HSE06 gives the Ni_Li defect (4-fold site) in Li4NI (No. 166) (dopant: Ni, 6.25%) a calculated gap between filled and empty levels of 1.493 eV, a net spin moment of the cell of 1 μB and a largest spin moment on one atom of 0.873 μB.